Q: What does revPBE give for a neutral Zr vacancy in HfZrO4 (space group I41/a) (24-atom cell, from the pure elements)?
A: The ΔEf is 13.47 eV.

Task: estimate the DFT-LDA result for neutral Sb_Ga (site 5 of 5) in InGa5As5Sb (space group P3m1, No. 156) (36-site supercell, all Δμ = 0 relative to the elemental phases).
Answer: ΔEf 1.95 eV

Task: estimate the RPBE result for neutral Al_Sc in ordered Sc0.5Al0.5N (space group R-3m, No. 166) (28-site supercell, all Δμ = 0 relative to the elemental phases) (remark: doubtful: it includes the strain energy of another functional's geometry).
Answer: ΔEf 1.52 eV

Task: estimate the DFT (PBEsol) result for neutral Li_Mg in Li2Mg (space group Cmcm, No. 63) (36-atom simulation cell, Li-rich chemical potentials) (remark: doubtful: it includes the strain energy of another functional's geometry).
Answer: ΔEf -0.01 eV

Task: estimate the MACE-MPA-0 (machine-learned potential) result for a neutral Cu interstitial in In3GaAs2Sb2 (space group Pm) (32-atom cell, from the pure elements).
Answer: ΔEf 0.29 eV

Task: estimate the DFT (PBEsol) result for neutral Ge_Si (site 4 of 9) in ordered Si2.25Ge0.75N4 (space group P1, No. 1) (28-site supercell, all Δμ = 0 relative to the elemental phases).
Answer: ΔEf 2.53 eV

Task: estimate the PET-OMAD-S (machine-learned potential) result for neutral Sn_Ge (next to 4 Ge) in ordered Sn0.25Ge0.75 (space group P-4m2, No. 115) (32-atom simulation cell, Ge-rich chemical potentials).
Answer: ΔEf -0.15 eV

Task: estimate the MACE-MPA-0 (machine-learned potential) result for a neutral O vacancy (site 6 of 7) in Cd2Zn5O7 (space group R3m) (42-atom cell, from the pure elements).
Answer: ΔEf 3.84 eV

Task: estimate the MACE-MPA-0 (machine-learned potential) result for neutral V_Te (site 3 of 5) in ordered MoS0.75Te1.25 (space group Cm, No. 8) (24-site supercell, all Δμ = 0 relative to the elemental phases) (remark: doubtful: it includes the strain energy of another functional's geometry).
Answer: ΔEf 2.07 eV

Task: estimate the DFT (PBE) result for neutral S_Se (next to 1 Hf and 2 Zr) in a sheet of Hf2ZrS3Se3 (27-site supercell, all Δμ = 0 relative to the elemental phases) (remark: doubtful: it includes the strain energy of another functional's geometry).
Answer: ΔEf -0.36 eV

Task: estimate the r2SCAN meta-GGA result for neutral Li_i in zinc silicate (space group I-42d, No. 122) (28-site supercell, all Δμ = 0 relative to the elemental phases) (remark: doubtful: it includes the strain energy of another functional's geometry).
Answer: ΔEf 1.16 eV

Q: What does PET-OMat-S (machine-learned potential) give for neutral V_Zn (site 1 of 6) in Zn3S2Se (space group Cm, No. 8) (36-site supercell, all Δμ = 0 relative to the elemental phases)?
A: The ΔEf is 3.47 eV.

Q: What does DFT (PBE) give for neutral Mo_W in ordered W0.5Mo0.5S1.5Te0.5 (space group P3m1, No. 156) (24-site supercell, all Δμ = 0 relative to the elemental phases) (remark: doubtful: it includes the strain energy of another functional's geometry)?
A: The ΔEf is -0.43 eV.

Task: estimate the r2SCAN meta-GGA result for a neutral Mo-on-Se antisite (site 1 of 2) in Mo2SSe2Te (space group P3m1) (24-atom cell, from the pure elements) (remark: doubtful: it includes the strain energy of another functional's geometry).
Answer: ΔEf 4.81 eV

Task: estimate the PET-MAD-S 1.6 (machine-learned potential) result for a neutral Si vacancy in orthorhombic PtSi (space group Pnma) (32-atom cell, Pt-rich).
Answer: ΔEf -0.49 eV

Q: What does LAK give for neutral V_Si (site 7 of 7) in Si7C3 (space group Cm, No. 8) (30-atom simulation cell, Si-rich chemical potentials) (remark: doubtful: it includes the strain energy of another functional's geometry)?
A: The ΔEf is -1.33 eV.

Q: What does r2SCAN meta-GGA give for neutral Sb_i in SrZrPd2Sb2 (space group R3m, No. 160) (24-site supercell, all Δμ = 0 relative to the elemental phases) (remark: doubtful: it includes the strain energy of another functional's geometry)?
A: The ΔEf is 3.51 eV.

Task: estimate the DFT (PBEsol) result for neutral In_As in ordered InAs0.25P0.75 (space group P-43m, No. 215) (32-site supercell, all Δμ = 0 relative to the elemental phases) (remark: doubtful).
Answer: ΔEf 2.56 eV

Q: What does SevenNet-0 (machine-learned potential) give for neutral Ga_i in ordered Ga0.75Al0.25As (space group Amm2, No. 38) (32-site supercell, all Δμ = 0 relative to the elemental phases)?
A: The ΔEf is 1.99 eV.

Q: What does r2SCAN meta-GGA give for neutral W_Ta in Ta2NbWAl12 (space group Pmmm, No. 47) (32-site supercell, all Δμ = 0 relative to the elemental phases) (remark: doubtful: it includes the strain energy of another functional's geometry)?
A: The ΔEf is 0.98 eV.

Q: What does PET-OMat-S (machine-learned potential) give for neutral V_In (site 2 of 2) in In2AlN3 (space group P3m1, No. 156) (24-site supercell, all Δμ = 0 relative to the elemental phases)?
A: The ΔEf is 5.59 eV.

Task: estimate the PET-OMat-S (machine-learned potential) result for neutral V_Se in lanthanum copper oxyselenide (space group P4/nmm, No. 129) (32-site supercell, all Δμ = 0 relative to the elemental phases).
Answer: ΔEf 2.53 eV

Q: What does PET-OMAD-S (machine-learned potential) give for neutral V_Y (3-fold site) in Y2Sc2Si3 (space group P-6m2, No. 187) (28-site supercell, all Δμ = 0 relative to the elemental phases)?
A: The ΔEf is 3.19 eV.

Q: What does SevenNet-0 (machine-learned potential) give for neutral O_i in MgTiTa2O8 (space group P2, No. 3) (24-site supercell, all Δμ = 0 relative to the elemental phases)?
A: The ΔEf is 1.96 eV.

Task: estimate the MACE-MPA-0+D3(BJ) (machine-learned potential) result for a neutral Mg vacancy (site 1 of 4) in MgS (space group P63mc) (48-atom cell, Mg-rich).
Answer: ΔEf 6.05 eV

Task: estimate the DFT (PBE) result for neutral V_Se (site 2 of 4) in a sheet of TaNbWSe4S2 (27-site supercell, all Δμ = 0 relative to the elemental phases) (remark: doubtful: it includes the strain energy of another functional's geometry).
Answer: ΔEf 2.60 eV

Q: What does DFT (PBE) give for neutral Ge_i in GeSi5 (space group P3m1, No. 156) (36-atom simulation cell, Ge-rich chemical potentials)?
A: The ΔEf is 3.12 eV.

Q: What does DFT (PBEsol) give for neutral V_S (site 1 of 4) in ordered Zn0.25Cd0.75S (space group Cm, No. 8) (32-site supercell, all Δμ = 0 relative to the elemental phases)?
A: The ΔEf is 2.76 eV.

Task: estimate the r2SCAN+D3(BJ)-ATM result for a neutral Hf vacancy in HfZr2TiSi4 (space group Pm) (32-atom cell, from the pure elements).
Answer: ΔEf 3.90 eV

Task: estimate the SevenNet-l3i5 (machine-learned potential) result for a neutral Co-on-Ag antisite in CoAgAl2 (space group P4/mmm) (32-atom cell, from the pure elements).
Answer: ΔEf 0.10 eV

Q: What does SCAN give for neutral B_i in tungsten mononitride (space group P3m1, No. 156) (in-plane strain: +1% biaxial, plane: (0001), cell size: 36 atoms, μ_W at the W-rich limit) (remark: doubtful: it includes the strain energy of another functional's geometry)?
A: The ΔEf is 2.82 eV.

Task: estimate the PET-OMat-S (machine-learned potential) result for neutral V_Ga (site 1 of 2) in Ga2BiSe4 (space group P4/nnc, No. 126) (28-site supercell, all Δμ = 0 relative to the elemental phases).
Answer: ΔEf 4.17 eV